NiPtV (P6̄m2) by HISS → volume 13 Å³/atom
SeOF₂ (P2₁/m), at p = 3 GPa by HSE06+D3 → calculated smallest direct gap 5.589 eV
WZrTaSi₆ (Fmm2) by DFT (LDA) → density of states within about 0.2 eV of the Fermi level 0.230 states/eV per atom
Sr2HfTe4 (Pbam) by DFT (r2SCAN) → formation energy -1.5 eV/atom